Calculated properties

According to r2SCAN, the (110) orthorhombic TiP2Se6 surface (space group Fdd2) has a surface energy γ of 0.2 J/m2.
At the r²SCAN+rVV10 level, the (001) orthorhombic CsMn4AsTe3 surface (space group Amm2) shows a surface energy γ of 0.2 J/m2.